DFT results

## SnS2 (stannic sulfide), isolated sheet, biaxial in-plane strain ε = -1.2%
r²SCAN results
lowest ω_opt(Γ) (< 0 if imaginary): 200.2 cm-1

## TiNbPb2As2 [P4mm]
PET-OMAD-S (machine-learned potential) results
lowest ω_opt(Γ) (< 0 if imaginary): -33.15 cm-1

## RbLiZnTe2 [I-4m2, no. 119]
r²SCAN results
lowest ω_opt(Γ) (< 0 if imaginary): 58.41 cm-1

## ZrAgZn2 [Fm-3m, no. 225]
WC results
lowest ω_opt(Γ) (< 0 if imaginary): 126.8 cm-1
reflectance (589 nm): 47.75 %
optical constant n at 589 nm: 2.972
imaginary part of the refractive index at 589 nm: 2.641
optical constant n at 193 nm: 1.529
imaginary part of the refractive index at 193 nm: 2.497

## Mg4MnPd5 [P4/mmm, no. 123]
SevenNet-l3i5 (machine-learned potential) results
remark: not the ground state
lowest ω_opt(Γ) (< 0 if imaginary): 41.77 cm-1

## ZrSn2S6 [P-3m1, no. 164]
rev-vdW-DF2 results
lowest ω_opt(Γ) (< 0 if imaginary): 22.80 cm-1

## Ti3Si5C8 [P3m1]
PET-OMAD-S (machine-learned potential) results
lowest ω_opt(Γ) (< 0 if imaginary): 60.76 cm-1

## Mg2Ga2S2Se3 [P-3m1, no. 164]
optPBE-vdW results
lowest ω_opt(Γ) (< 0 if imaginary): 27.67 cm-1